DFT results

When single Ti atom on free-standing pristine h-BN monolayer (at the transition state for passing through) is calculated with r²SCAN+rVV10, the distance from the sheet's mid-plane is 0.34 Å, the Bader charge of Ti is 1.74 e, the Hirshfeld moment of Ti is 0.57 μB, the net spin moment is 2 μB, the shortest Ti-N distance is 1.85 Å and the shortest Ti-B distance is 2.06 Å.